First-principles data

Bi1 P2 Sb1 Y4 in P4/mmm, no. 123 by LAK (remark: doubtful: it includes the strain energy of another functional's geometry) -> alloy formation enthalpy from the Pm-3m parent compounds Y4Sb3Bi and Y4P3Bi 59.43 meV/atom
Y4Sb2PBi in P4/mmm by LDA (VWN) (remark: doubtful: it includes the strain energy of another functional's geometry) -> alloy formation enthalpy from the Pm-3m parent compounds Y4Sb3Bi and Y4P3Bi 44.93 meV/atom